First-principles data

Compound, System, Functional, Remark, log10 uptake rate on Ru(0001) minus log10 uptake rate on ZrO₂ at 150 °C, log10 uptake rate on Ru(0001) minus log10 uptake rate on ZrO₂ at 250 °C, log10 uptake rate on Ru(0001) minus log10 uptake rate on ZrO₂ at 350 °C
"bare Ru(0001) vs. hydroxylated m-ZrO₂(1̄11), σ(μ-OH) = 4.5 nm⁻²", "initial uptake of bis(ethylcyclopentadienyl)ruthenium after the inhibitor butanal (100 Pa; a full layer wherever it stays), under 10 Pa of precursor", transition-state theory on r²SCAN+rVV10 (no better than guessing on published processes), "this method missed its lab check on sticking probabilities; first steps on ideal surfaces, not a film's selectivity; this approach missed its lab check on selectivity; uptake on Ru(0001) is rough; uptake on ZrO2 is rough", 9.7, 2.7, 2.3